{"compound": "Cd3ZnS2Te2", "space_group": "Pmm2", "system": "P substituting for Te (next to 2 Cd and 2 Zn), 1 in 8", "method": "r2SCAN", "lattice constant a [Å]": 4.195, "lattice constant b [Å]": 4.318, "lattice constant c [Å]": 12.23, "mean distance from the doped site to its 4 nearest neighbours [Å]": 2.416, "change in volume per atom [%]": -2.331}
{"compound": "SnGeTe₃", "system": "indium dopant on a germanium site in a sheet, 1 in 6", "method": "r2SCAN", "substitution energy [eV]": -0.18}
{"compound": "ordered Nb₂In₀.₅Ga₀.₅C", "space_group": "P6̄m2", "system": "neutral niobium self-interstitial, 32-atom cell, from the pure elements", "method": "rev-vdW-DF2", "remark": "doubtful: it includes the strain energy of another functional's geometry", "formation energy [eV]": 2.11}
{"compound": "(101)-oriented Ba₃Mg₂Zn surface", "space_group": "P4/mmm", "system": "11.7 Å film", "method": "LDA", "work function [eV]": 1.35}
{"compound": "ScZr3Ru4", "space_group": "R-3m", "system": "Nb substituting for Sc, 1 in 4", "method": "r2SCAN", "lattice constant a [Å]": 4.585, "lattice constant c [Å]": 22.47, "mean distance from the doped site to its 8 nearest neighbours [Å]": 2.760, "change in volume per atom [%]": -0.163}
{"compound": "Cu₄MnTe₃Se", "space_group": "Cm", "method": "PET-OMat-S (machine-learned potential)", "transverse speed of sound in a polycrystal [km/s]": 1.651, "elastic Debye temperature [K]": 195.4}
{"compound": "Sn₄PtS₅Se₅", "space_group": "Cm", "method": "rev-vdW-DF2", "remark": "doubtful", "hole mass (harmonic mean over directions) [m_e]": 0.450}
{"compound": "(101̄0)-oriented CoAl₅ surface", "space_group": "P3̄m1", "system": "9.7 Å film", "method": "PBEsol", "calculated band gap [eV]": 0.00}
{"compound": "Y4PtGa3", "space_group": "Cm", "method": "HISS", "density of states within about 0.4 eV of the Fermi level [states/eV per atom]": 0.499}
{"compound": "Hf₂ZrTaS₈", "space_group": "P2/m", "method": "r2SCAN", "density of states within about 0.4 eV of the Fermi level [states/eV per atom]": 0.271}
{"compound": "ordered Nb₂WSi₀.₅Ge₁.₅", "space_group": "Amm2", "method": "vdW-DF3-opt1", "calculated band gap [eV]": 0.00}
{"compound": "ordered W₀.₅Mo₀.₅GeSi", "space_group": "P4/mmm", "method": "HSE06", "calculated band gap [eV]": 0.00}
{"compound": "Ca6Zn5Ga", "space_group": "Cmmm", "method": "r2SCAN", "density of states within about 0.4 eV of the Fermi level [states/eV per atom]": 0.569}
{"compound": "(110)-oriented NaO₂Cl surface", "space_group": "C2/c", "system": "12.9 Å film", "method": "PBEsol", "ionization energy [eV]": 4.78}
{"compound": "chalcopyrite Ga₀.₅Al₀.₅As", "method": "r2SCAN0", "calculated widest gap near the Fermi level [eV]": 2.893, "calculated gap between filled and empty levels [eV]": 2.893}
{"compound": "powellite (CaMoO₄)", "method": "HSE06", "electron effective mass [electron masses]": 2.36}